{"compound": "amorphous oxide with a metal composition of In:Ga:Zn = 1:4:1", "system": "O atom (bonded to 1 In, 2 Ga and 1 Zn; 2.54 Å from the defect) at interstitial H (charge -1; as H on metal; nearest metals Ga at 1.6 Å, Ga at 1.6 Å, Ga at 2.5 Å, Ga at 3.1 Å and Ga at 3.3 Å)", "method": "r2SCAN", "remark": "not checked against measurements; a learned potential made the glass; usually not the lowest form at this charge; includes a lasting rearrangement of the glass; without the cell's charged background, about 0.2 eV higher per unit of positive charge; with the core hole its sign may differ", "initial-state O 1s binding-energy shift (relative to its element's mean in the defect-free film) [eV]": 0.17, "initial-state O 1s binding-energy shift (relative to the same atom without the defect) [eV]": 0.14}
{"compound": "ZrSiO4", "space_group": "I41/amd", "system": "Cu on Si's site", "method": "r2SCAN with HSE06 band edges", "remark": "less sure for a partly filled d or f shell; the host's gap may be too narrow; this method missed its lab check", "transition level above valence band (-2/-3) [eV]": 5.02, "transition level below conduction band (-2/-3) [eV]": 1.43}
{"compound": "formerly bare VN(100) after exchanging 1.5 N per nm² for Cl at 3 Cl per N", "system": "surface unit cell of 0.67 nm²", "method": "r2SCAN+rVV10", "remark": "its electronic state is in doubt", "mean Bader charge (added Cl bonded to 1 V) [e]": -0.56, "mean Cl-V bond length (added Cl bonded to 1 V) [Å]": 2.231}
{"compound": "N/H anion-codoped Pca21 ZrO2, N on 3.12% and H on 3.12% of the anion sublattice", "system": "mechanically free, Zr32O60N2H2 cell, lowest of the unconstrained pathways found for reversing the polarization of 32 formula units", "method": "HSE06 on r2SCAN+rVV10 geometries", "remark": "not checked against measurements; its saddle is one of uniform reversal", "switching barrier [meV per formula unit]": 34.9}
{"compound": "polar orthorhombic Hf0.25Zr0.75O2 with Ti substituting for 3.12% of the cations", "system": "unstressed, one Zr24Hf7TiO64 SQS, uniform polarization inversion, polar → tetragonal → reversed polar", "method": "LDA", "remark": "the same calculation in r2SCAN+rVV10 missed its lab check; real films switch at far lower fields", "intrinsic coercive field from the path's steepest slope (forward) [MV/cm]": 12.3, "intrinsic coercive field from the path's steepest slope (backward) [MV/cm]": 11.9}
{"compound": "4H-SiC", "space_group": "P63mc", "system": "Sc on Si's site next to Sc on Si's site, 4H polytype, charge -1, spin 1/2, on the quasi-cubic site of Si and the quasi-cubic site of Si, about C1 symmetry, nucleus: Si with 4 C at 1.81 to 1.89 Å, 1.81 Å from the atom with the most spin, mean of 2 alike", "method": "DD-PBE0 on HSE06 geometries", "net spin on the atom (in its Voronoi cell) [electrons]": 0.004}
{"compound": "V (vanadium metal)", "space_group": "Im-3m", "system": "cleavage fracture on (100) planes, fracture between adjacent planes of atoms initially 1.49 Å apart", "method": "r2SCAN", "remark": "r2SCAN probably overstates the clean faces' magnetism", "largest atomic magnetic moment (at a rigid opening of 0.45 Å) [μB]": 0.66, "largest atomic magnetic moment (at a rigid opening of 0.6 Å) [μB]": 0.94, "largest atomic magnetic moment (at a rigid opening of 0.8 Å) [μB]": 1.05, "largest atomic magnetic moment (at a rigid opening of 0.84 Å) [μB]": 1.07, "largest atomic magnetic moment (at a rigid opening of 1.05 Å) [μB]": 1.14, "largest atomic magnetic moment (at a rigid opening of 1.4 Å) [μB]": 1.20}
{"compound": "NiSi", "space_group": "Pnma", "system": "C-H pair (C off-centre on a vacant Ni site and interstitial H), MnP type structure, 96-site supercell", "method": "r2SCAN", "remark": "not checked against measurements; may include binding to the vacancy beside C; the interaction reaches far, so further shells and periodic images may matter; only an order of magnitude, with no vibrational entropy", "log10 of the equilibrium pairing constant (the pairs' concentration over the product of the lone atoms', all per host atom, in dilute solution at 100 °C)": 12.9, "log10 of the equilibrium pairing constant (the pairs' concentration over the product of the lone atoms', all per host atom, in dilute solution at 400 °C)": 7.3}
{"compound": "CuAl2 (copper dialuminide)", "space_group": "I4/mcm", "system": "free-standing (100) nanofilm (thickness 1.1 nm), [001] transport at 300 K, 11-atomic-layer slab with two Al-terminated surfaces, each cleaved 1.09 Å above the underlying Al layer, top side carrying an ordered O adlayer of 3.5 × 10¹⁴ atoms/cm²", "method": "r2SCAN", "remark": "not checked against measurements; partly reconstructed from the ideal cut", "ballistic conductance per width [G₀/nm]": 6.87, "ballistic conductance per cross-sectional area [×10¹⁵ S/m²]": 0.484, "ratio to the bulk's ballistic conductance per area": 0.434, "ratio to the bulk's conductivity (at the same constant relaxation time)": 0.263, "ratio to the clean film's ballistic conductance (along the same crystal direction)": 0.516}
{"compound": "monoclinic ZrO2", "space_group": "P21/c", "system": "Sc on Zr's site next to Y on Zr's site, charge -1, spin 1/2, about C1 symmetry, nucleus: Sc with 7 O at 2.08 to 2.28 Å, part of the defect, 2.15 Å from the atom with the most spin", "method": "r2SCAN on HSE06 geometries", "remark": "this charge is never the stable one", "net spin on the atom (in its Voronoi cell) [electrons]": -0.013}
{"compound": "amorphous oxide with a metal composition of In:Ga:Zn = 2:3:1", "system": "O atom (bonded to 1 In and 2 Ga; 3.07 Å from the defect) at interstitial H (charge +1; as a hydroxyl; nearest metals Ga at 2.5 Å, In at 2.7 Å, In at 2.9 Å, Zn at 3.1 Å and Ga at 3.1 Å)", "method": "r2SCAN", "remark": "such values missed their lab check; a learned potential made the glass", "quadrupole coupling C_Q of ¹⁷O [MHz]": 6.17, "field-gradient asymmetry η": 0.33}
{"compound": "reaction of TiI4 with CH3CH2OH to form Ti(CH3CH2O)I3 and HI in the gas phase", "method": "r2SCAN-D4//ωB97X-D3(BJ)", "remark": "the same calculation in ωB97M-V missed its lab check on transition metals' reaction enthalpies", "reaction enthalpy at 298 K [kJ/mol]": -32.5}